First-principles data

crystal, space group, system, functional, result
LaAu₄Ag₂, I4/mmm, "Ag-site Pb (Pb_Ag), Pb doping level: 25%", DFT-PBEsol, density of electronic states g(E) within roughly 0.4 eV on either side of the Fermi level 0.412 states/eV per atom
Ta2Ti3C5, R-3m, "Ge substituting for C (next to 6 Ti), 1 in 20", DFT-PBEsol, density of electronic states g(E) within roughly 0.4 eV on either side of the Fermi level 0.293 states/eV per atom
TiMo3, Cmmm, "neutral Ti-on-Mo antisite (next to 6 Mo and 2 Ti), 36-atom cell", DFT-HSE06, density of electronic states g(E) within roughly 0.4 eV on either side of the Fermi level 0.663 states/eV per atom
Sr₂Pd₄AuGa₃, P-4m2, -, DFT-r2SCAN, density of electronic states g(E) within roughly 0.4 eV on either side of the Fermi level 0.432 states/eV per atom
Nb₂Zn₃Ga, R-3m, -, rVV10, density of electronic states g(E) within roughly 0.4 eV on either side of the Fermi level 0.466 states/eV per atom
InGe₃, I4/mmm, -, DFT-r2SCAN, density of electronic states g(E) within roughly 0.4 eV on either side of the Fermi level 0.472 states/eV per atom
PrRu₂P₂, I4/mmm, -, HISS, density of electronic states g(E) within roughly 0.4 eV on either side of the Fermi level 0.254 states/eV per atom; spin polarization near the Fermi level 2.50 %; largest on-site spin moment 2.003 Bohr magnetons
WSi4C5, R3m, "P substituting for C (site 1 of 5), 6.67% P", r2SCAN+rVV10, density of electronic states g(E) within roughly 0.4 eV on either side of the Fermi level 0.211 states/eV per atom
RhPdNiAl, F-43m, "Ni-site Cu (Cu_Ni), substituted fraction x = 1/8", DFT-r2SCAN, density of electronic states g(E) within roughly 0.4 eV on either side of the Fermi level 0.637 states/eV per atom; spin polarization near the Fermi level -61.16 %; total magnetization of the cell 7.397 Bohr magnetons; largest on-site spin moment 0.923 Bohr magnetons
La₆GeTe₃S₂, C2/m, "Te-site I (I_Te) (site 2 of 2), substituted fraction x = 1/9", r2SCAN+SOC, density of electronic states g(E) within roughly 0.4 eV on either side of the Fermi level 0.456 states/eV per atom
CrAg₈, I4/mmm, -, DFT-PBEsol, density of electronic states g(E) within roughly 0.4 eV on either side of the Fermi level 0.316 states/eV per atom; largest on-site spin moment 3.859 Bohr magnetons
A15 Nb₃Ge, Pm-3n, "Ge-site Rh (Rh_Ge), substituted fraction x = 1/8", DFT-PBEsol, density of electronic states g(E) within roughly 0.4 eV on either side of the Fermi level 0.987 states/eV per atom
CePd₂Ge₂, I4/mmm, "neutral Ge monovacancy (V_Ge), calculated in a cell of 25 atoms", DFT-PBEsol, density of electronic states g(E) within roughly 0.4 eV on either side of the Fermi level 2.143 states/eV per atom; spin polarization near the Fermi level 41.07 %; total magnetization of the cell 3.016 Bohr magnetons; largest on-site spin moment 0.558 Bohr magnetons
TiAg2Al9, P4/mmm, "Ga substituting for Al (site 4 of 4), 11.1% Ga", r2SCAN+D3(BJ)-ATM, density of electronic states g(E) within roughly 0.4 eV on either side of the Fermi level 0.390 states/eV per atom
SnGe8C, Cm, -, DFT-PBEsol, "density of electronic states g(E) within roughly 0.4 eV on either side of the Fermi level 0.105 states/eV per atom; Hill shear modulus 47.59 GPa; VRH-averaged elastic modulus E 117.3 GPa; maximum phonon frequency at Γ (simulation cell) 593.7 cm-1; Poisson's ratio (Voigt–Reuss–Hill average) 0.233; theoretical Vickers hardness (H_v, empirical model) 7.186 GPa"
MgRuNiGa, F-43m, "neutral Ni-on-Ru antisite, 32-atom cell", r2SCAN+rVV10, density of electronic states g(E) within roughly 0.4 eV on either side of the Fermi level 0.376 states/eV per atom